Fe1 Sb3 Se2 Te2 Y8 [C2/m, no. 12] by SG4 (remark: doubtful: it includes the strain energy of another functional's geometry) -> energy of mixing from Y8FeSb3Te4 and Y8FeSb3Se4 in the R-3m structure -8.913 meV/atom